DFT results

At the transition-state theory on rev-vdW-DF2//r²SCAN+rVV10 (no better than guessing on published processes) level, the initial uptake of MoCl5 after the inhibitor pyridine (100 Pa; a full layer wherever it stays) on bare Mo(110) surface versus an amorphous Si$_3$N$_4$ surface with 4.3 NH$_2$ per nm² and 4.3 NH per nm² (precursor at 10 Pa) (remark: this method missed its lab check on sticking probabilities; first steps on ideal surfaces, not a film's selectivity; one patch of a glass that a learned potential made; the slab has a lower form; this approach missed its lab check on selectivity; uptake on Mo(110) may be too high; uptake on Si3N4 may be too high) shows a log10 of the ratio of the uptake rate on Mo(110) to that on Si$_3$N$_4$ at 250 °C of 0.0.